Formula & Symmetry & System & Method & Remark & Formation energy [eV/atom] \\
\hline
GaSc3SeTe5 & - & sheet & DFT (PBEsol) & - & -0.88 \\
GeSb2Se4 & I-4m2 & - & DFT (r2SCAN) & - & -0.14 \\
Sb3As5O12 & P1, #1 & - & r2SCAN+D3(BJ) & doubtful: it includes the strain energy of another functional's geometry & -1.36 \\
SnSi3 & R3 & - & DFT (PBE) & - & 0.11 \\
Sn6SiC5 & Cm & - & DFT-LDA & doubtful: it includes the strain energy of another functional's geometry & 0.92 \\
NaBa3N & P63/mmc & - & PET-OMat-S (machine-learned potential) & - & -0.29 \\
indium scandium nitride InScN2 & P3m1, #156 & - & PET-OMat-S (machine-learned potential) & - & -0.83 \\
GaInAsSb & R3m, #160 & - & DFT (PBE) & - & -0.13 \\